Computed values

Al4N2AsSb [No. 25]; PET-OMAD-S (machine-learned potential); compression modulus: 85 GPa